DFT results

Calculations on the (10-10) facet of manganese iron telluride (MnFeTe2) in P-3m1 (thickness t = 7.0 Å) with DFT (LDA) yield a net magnetization of 1.12 μ_B/atom.
Calculations on a (111) film of Co (about 8 Å thick, with Fe for the outermost Co) with DFT-PBEsol yield a net magnetization of 2.06 μ_B/atom.
Calculations on the (110) surface of MnAu2Al in Fm-3m (6.8 Å film) with PW91 yield a net magnetization of 1.07 μ_B/atom.
Calculations on Fe3Co2Ni in P2/m with DFT-PBEsol yield a net magnetization of 1.98 μ_B/atom.
With DFT (LDA), we obtain for a (110)-oriented film of intermetallic FeCo (around 8 angstroms thick, outermost cobalt swapped out for aluminum) a net magnetization of 1.60 μ_B/atom.
Calculations on the (100) facet of rubidium manganese antimonide (RbMnSb) in P4/nmm (thickness t = 11.5 Å) with DFT-PBEsol (remark: not the ground state) yield a net magnetization of 1.33 μ_B/atom.
With DFT (LDA), we obtain for an isolated sheet of cobalt palladium iodide (CoPd5I2) in I4/mmm (2-layer stack) a net magnetization of 0.49 μ_B/atom.
Calculations on a (10-10)-oriented film of palladium (around 9 angstroms thick, outermost palladium swapped out for nickel) with DFT-PBEsol yield a net magnetization of 0.52 μ_B/atom.